Calculated properties

N at the coherent Cu(111)–2 ML h-BN interface, most stable site, one solute atom per 0.66 nm², matched at 1:1 surface cells, rotated by 0°, BN strained by 0.7% and 0.7%; r2SCAN+rVV10 (remark: an idealized interface, with no sites tried inside the BN); distance from the N solute to the nearest B atom 1.59 Å; distance from the N solute to the nearest Cu atom 1.86 Å; N solute charge from Bader analysis -1.34 e; nitrogen solute atomic volume from Voronoi analysis 9.2 Å³